DFT results

| Formula | System | Method | Remark | Result |
|---|---|---|---|---|
| surface reaction Ir(CH2CHCH2)(CO)2_ads → Ir(CO)2_ads + CH2CHCH2_ads over Ir(111) | - | harmonic transition-state theory on r2SCAN+rVV10//rev-vdW-DF2 | the same calculation in rev-vdW-DF2 missed its lab check on barriers | log₁₀ of the forward rate constant kf (s⁻¹) at 200 °C 3.9; log₁₀ of the forward rate constant kf (s⁻¹) at 300 °C 5.5; log₁₀ of the forward rate constant kf (s⁻¹) at 400 °C 6.6; log₁₀(k_−1/s⁻¹), reverse step, per site with θ = 1 for each reacting adsorbate, T = 300 °C 4.6 |
| reaction Rh(acac)(cod)* → Rh(cyclo[CH2CH2CHCHCH2CHCHCH])(acac)* + H* on Rh(111) precovered with 5.7 NH per nm² | 1.57 nm² cell, acac: acetylacetonate, cod: 1,5-cyclooctadiene | harmonic transition-state theory on RPBE//rev-vdW-DF2 | may be too fast, as any rise to the separated fragments isn't counted; the reactant is unbound in this method, so this means little | log₁₀ of the forward rate constant kf (s⁻¹) at 200 °C -26.6; log₁₀ of the forward rate constant kf (s⁻¹) at 300 °C -20.1; log₁₀ of the forward rate constant kf (s⁻¹) at 400 °C -15.5 |
| step Si2H6* + Cl* → SiH3SiH2* + HCl* on Mo(110) with a preadsorbed Cl coverage of 8.9 nm⁻² | A = 1.12 nm² | harmonic transition-state theory on rev-vdW-DF2 | this method missed its lab check on clean surfaces' barriers; an adsorbed state may be short-lived; the layer rearranges into a higher form than its reference, and a lower one may exist; only an estimate, as no saddle converged | log10 of the forward rate constant in s⁻¹ at 200 °C, per site at unit coverages -4.9; log10 of the forward rate constant in s⁻¹ at 300 °C, per site at unit coverages -2.0; log10 of the forward rate constant in s⁻¹ at 400 °C, per site at unit coverages 0.0; log₁₀(k_−1/s⁻¹), reverse step, per site with θ = 1 for each reacting adsorbate, T = 300 °C 3.4 |
| surface reaction H2O2_ads → OOH_ads + H_ads on single-crystal Cu(111) | - | harmonic transition-state theory on RPBE//rev-vdW-DF2 | a lower path, on which other bonds change too, may exist | log₁₀ of the forward rate constant kf (s⁻¹) at 200 °C 2.1; log₁₀ of the forward rate constant kf (s⁻¹) at 300 °C 3.8; log₁₀ of the forward rate constant kf (s⁻¹) at 400 °C 5.0; log₁₀(k_−1/s⁻¹), reverse step, per site with θ = 1 for each reacting adsorbate, T = 300 °C 6.4; log₁₀ of the surface reaction probability per collision from the gas phase at 300 °C -12.2 |
| the reaction Al(N(CH3)2)3F* → Al(N(CH3)2)2F* + N(CH3)2* on Al/Rh-terminated RhAl(110) | - | harmonic transition-state theory on optB88-vdW//rev-vdW-DF2 | the same calculation in rev-vdW-DF2 missed its lab check on barriers; DFT didn't follow the whole path | log₁₀ of the forward rate constant kf (s⁻¹) at 200 °C 8.1; log₁₀ of the forward rate constant kf (s⁻¹) at 300 °C 8.9; log₁₀ of the forward rate constant kf (s⁻¹) at 400 °C 9.4; log₁₀(k_−1/s⁻¹), reverse step, per site with θ = 1 for each reacting adsorbate, T = 300 °C 4.0 |
| reaction CO* → C* + O* on Si-terminated PtSi(011) (axes b < a < c) | - | harmonic transition-state theory on rev-vdW-DF2 | this method missed its lab check on barriers; the surface itself rearranges; a much lower path may exist | log₁₀ of the forward rate constant kf (s⁻¹) at 200 °C -11.6; log₁₀ of the forward rate constant kf (s⁻¹) at 300 °C -7.5; log₁₀ of the forward rate constant kf (s⁻¹) at 400 °C -4.7; log₁₀(k_−1/s⁻¹), reverse step, per site with θ = 1 for each reacting adsorbate, T = 300 °C 1.3; log₁₀ of the surface reaction probability per collision from the gas phase at 300 °C -17.8 |
| reaction Ru(cymene)(chd)* → Ru(cymene)* + chd* on Ru(0001) precovered with 5.0 H per nm² | 1.59 nm² cell, chd: 1,3-cyclohexadiene, cymene: p-cymene | harmonic transition-state theory on RPBE//rev-vdW-DF2 | the search may have missed a lower arrangement of the layer; the path may rise further; only an estimate, as no saddle converged; may be too fast, as any rise to the separated fragments isn't counted; the reactant is unbound in this method, so this means little | log₁₀ of the forward rate constant kf (s⁻¹) at 200 °C 2.8; log₁₀ of the forward rate constant kf (s⁻¹) at 300 °C 4.5; log₁₀ of the forward rate constant kf (s⁻¹) at 400 °C 5.7 |
| reaction Al(CH3CH(CH2)CH3)(acac)* → Al(acac)* + CH3CH(CH2)CH3* on Al-terminated RuAl(100) | acac: acetylacetonate | harmonic transition-state theory on RPBE//rev-vdW-DF2 | - | log₁₀ of the forward rate constant kf (s⁻¹) at 200 °C 0.5; log₁₀ of the forward rate constant kf (s⁻¹) at 300 °C 2.6; log₁₀ of the forward rate constant kf (s⁻¹) at 400 °C 4.1; log₁₀(k_−1/s⁻¹), reverse step, per site with θ = 1 for each reacting adsorbate, T = 300 °C 7.6 |
| dissociation of adsorbed SiHI2 into adsorbed SiHI and I on the Ni/Si-terminated NiSi(111) surface | - | harmonic transition-state theory on rev-vdW-DF2 | this method missed its lab check on barriers | log₁₀ of the forward rate constant kf (s⁻¹) at 200 °C 11.8; log₁₀ of the forward rate constant kf (s⁻¹) at 300 °C 12.0; log₁₀ of the forward rate constant kf (s⁻¹) at 400 °C 12.1; log₁₀(k_−1/s⁻¹), reverse step, per site with θ = 1 for each reacting adsorbate, T = 300 °C 6.3 |
| reaction Mo(NH3)* → Mo* + NH3* on Mo/N-terminated β-Mo2N(001) | - | harmonic transition-state theory on RPBE//rev-vdW-DF2 | - | log₁₀ of the forward rate constant kf (s⁻¹) at 200 °C 2.7; log₁₀ of the forward rate constant kf (s⁻¹) at 300 °C 4.3; log₁₀ of the forward rate constant kf (s⁻¹) at 400 °C 5.5 |
| reaction cyclo[CH2CH2CHCHCH]* → CpH* + H* on N-terminated ε-TaN(10-11) | - | harmonic transition-state theory on rev-vdW-DF2 | this method missed its lab check on barriers; the barrier may be too low, as DFT didn't follow the whole path | log₁₀ of the forward rate constant kf (s⁻¹) at 200 °C 5.6; log₁₀ of the forward rate constant kf (s⁻¹) at 300 °C 7.0; log₁₀ of the forward rate constant kf (s⁻¹) at 400 °C 8.0; log₁₀(k_−1/s⁻¹), reverse step, per site with θ = 1 for each reacting adsorbate, T = 300 °C -0.8 |
| dissociation of adsorbed SiF4 into adsorbed SiF3 and F on the Co/Si-terminated CoSi(100) surface | - | harmonic transition-state theory on r2SCAN+rVV10//rev-vdW-DF2 | the same calculation in rev-vdW-DF2 missed its lab check on barriers; DFT didn't follow the whole path; the slab's lower magnetic state isn't used | log₁₀ of the forward rate constant kf (s⁻¹) at 200 °C 2.2; log₁₀ of the forward rate constant kf (s⁻¹) at 300 °C 3.9; log₁₀ of the forward rate constant kf (s⁻¹) at 400 °C 5.0; log₁₀(k_−1/s⁻¹), reverse step, per site with θ = 1 for each reacting adsorbate, T = 300 °C -1.4; log₁₀ of the surface reaction probability per collision from the gas phase at 300 °C -8.4 |
| the reaction SiH3CH3* → CH3* + SiH3* on Si-terminated NbSi2(10-12) | - | harmonic transition-state theory on r2SCAN+rVV10//rev-vdW-DF2 | the same calculation in rev-vdW-DF2 missed its lab check on barriers | log₁₀ of the forward rate constant kf (s⁻¹) at 200 °C -0.7; log₁₀ of the forward rate constant kf (s⁻¹) at 300 °C 1.6; log₁₀ of the forward rate constant kf (s⁻¹) at 400 °C 3.3; log₁₀(k_−1/s⁻¹), reverse step, per site with θ = 1 for each reacting adsorbate, T = 300 °C -2.4; log₁₀ of the surface reaction probability per collision from the gas phase at 300 °C -7.2 |
| step AlF(ad) + H(ad) → Al(ad) + HF(ad) on the Al termination of Al3Ta(110) | - | harmonic transition-state theory on optB88-vdW//rev-vdW-DF2 | the same calculation in rev-vdW-DF2 missed its lab check on barriers; a lower path, on which other bonds change too, may exist | log10 of the forward rate constant in s⁻¹ at 200 °C, per site at unit coverages -3.4; log10 of the forward rate constant in s⁻¹ at 300 °C, per site at unit coverages -0.6; log10 of the forward rate constant in s⁻¹ at 400 °C, per site at unit coverages 1.4; log₁₀(k_−1/s⁻¹), reverse step, per site with θ = 1 for each reacting adsorbate, T = 300 °C 9.6 |
| the reaction H2O* + I* → HI* + OH* on Al-terminated Al3Ti(110) | - | harmonic transition-state theory on r2SCAN+rVV10//rev-vdW-DF2 | the same calculation in rev-vdW-DF2 missed its lab check on barriers; a lower minimum lies just before the saddle | log10 of the forward rate constant in s⁻¹ at 200 °C, per site at unit coverages 5.5; log10 of the forward rate constant in s⁻¹ at 300 °C, per site at unit coverages 6.6; log10 of the forward rate constant in s⁻¹ at 400 °C, per site at unit coverages 7.4 |
| decomposition of the PF adsorbate to F and P adatoms on silicon-terminated Mo3Si(110) | - | harmonic transition-state theory on RPBE//rev-vdW-DF2 | - | log₁₀ of the forward rate constant kf (s⁻¹) at 200 °C 12.5; log₁₀ of the forward rate constant kf (s⁻¹) at 300 °C 12.5; log₁₀ of the forward rate constant kf (s⁻¹) at 400 °C 12.6; log₁₀(k_−1/s⁻¹), reverse step, per site with θ = 1 for each reacting adsorbate, T = 300 °C -0.4 |
| surface reaction CH3CH2C_ads → CH3CHC_ads + H_ads on single-crystal Pt(111) | - | harmonic transition-state theory on rev-vdW-DF2 | this method missed its lab check on barriers | log₁₀ of the forward rate constant kf (s⁻¹) at 200 °C 3.8; log₁₀ of the forward rate constant kf (s⁻¹) at 300 °C 5.4; log₁₀ of the forward rate constant kf (s⁻¹) at 400 °C 6.5; log₁₀(k_−1/s⁻¹), reverse step, per site with θ = 1 for each reacting adsorbate, T = 300 °C 6.2 |
| reaction cyclo[CCCHCHCHCH]* → CCHCHCHCHC* on Si-terminated TiSi(210) (axes b < c < a) | - | harmonic transition-state theory on RPBE//rev-vdW-DF2 | - | log₁₀ of the forward rate constant kf (s⁻¹) at 200 °C 0.1; log₁₀ of the forward rate constant kf (s⁻¹) at 300 °C 2.4; log₁₀ of the forward rate constant kf (s⁻¹) at 400 °C 4.0; log10(k_−1/s⁻¹), reverse step, T = 300 °C 5.7 |
| elementary step AlH(N(CH3)2)* → Al(N(CH3)2)* + H* over W(110) | - | harmonic transition-state theory on RPBE//rev-vdW-DF2 | - | log₁₀ of the forward rate constant kf (s⁻¹) at 200 °C 12.7; log₁₀ of the forward rate constant kf (s⁻¹) at 300 °C 12.8; log₁₀ of the forward rate constant kf (s⁻¹) at 400 °C 12.9; log₁₀(k_−1/s⁻¹), reverse step, per site with θ = 1 for each reacting adsorbate, T = 300 °C 10.1 |
| process Ti(NH)F4(a) → Ti(HF)NF3(a) at the N/Ti-terminated TiN(100) surface | - | harmonic transition-state theory on optB88-vdW//rev-vdW-DF2 | the same calculation in rev-vdW-DF2 missed its lab check on barriers | log₁₀ of the forward rate constant kf (s⁻¹) at 200 °C -7.0; log₁₀ of the forward rate constant kf (s⁻¹) at 300 °C -3.4; log₁₀ of the forward rate constant kf (s⁻¹) at 400 °C -1.0; log10(k_−1/s⁻¹), reverse step, T = 300 °C 11.3 |
| C2H2(ads) → CHC(ads) + H(ads) on Si-terminated C54-phase TiSi2(111) | - | harmonic transition-state theory on r2SCAN+rVV10//rev-vdW-DF2 | the same calculation in rev-vdW-DF2 missed its lab check on barriers | log₁₀ of the forward rate constant kf (s⁻¹) at 200 °C -5.6; log₁₀ of the forward rate constant kf (s⁻¹) at 300 °C -2.3; log₁₀ of the forward rate constant kf (s⁻¹) at 400 °C 0.0; log₁₀(k_−1/s⁻¹), reverse step, per site with θ = 1 for each reacting adsorbate, T = 300 °C 2.8; log₁₀ of the surface reaction probability per collision from the gas phase at 300 °C 0.0 |
| Ni(111) surface reaction AlH(N(CH3)3) → AlH + N(CH3)3 (all species adsorbed) | - | harmonic transition-state theory on RPBE//rev-vdW-DF2 | only an estimate, as no saddle converged; further bonds break past the saddle | log₁₀ of the forward rate constant kf (s⁻¹) at 200 °C 0.0; log₁₀ of the forward rate constant kf (s⁻¹) at 300 °C 2.5; log₁₀ of the forward rate constant kf (s⁻¹) at 400 °C 4.2; log₁₀(k_−1/s⁻¹), reverse step, per site with θ = 1 for each reacting adsorbate, T = 300 °C 6.5 |
| dissociation of adsorbed CH3NH into adsorbed CH3N and H on the Si/Ti-terminated Ti5Si3(0001) surface | - | harmonic transition-state theory on optB88-vdW//rev-vdW-DF2 | the same calculation in rev-vdW-DF2 missed its lab check on barriers; the program warned about an electronic state | log₁₀ of the forward rate constant kf (s⁻¹) at 200 °C 10.3; log₁₀ of the forward rate constant kf (s⁻¹) at 300 °C 10.8; log₁₀ of the forward rate constant kf (s⁻¹) at 400 °C 11.2; log₁₀(k_−1/s⁻¹), reverse step, per site with θ = 1 for each reacting adsorbate, T = 300 °C -6.4 |
| surface decomposition of MoOI3* to MoOI2* + I* on the Si termination of tetragonal-phase MoSi2(112) | - | harmonic transition-state theory on RPBE//rev-vdW-DF2 | the saddle has no imaginary mode on a rigid slab; the barrier may be too low, as DFT didn't follow the whole path | log₁₀ of the forward rate constant kf (s⁻¹) at 200 °C 9.6; log₁₀ of the forward rate constant kf (s⁻¹) at 300 °C 10.1; log₁₀ of the forward rate constant kf (s⁻¹) at 400 °C 10.4; log₁₀(k_−1/s⁻¹), reverse step, per site with θ = 1 for each reacting adsorbate, T = 300 °C 4.2 |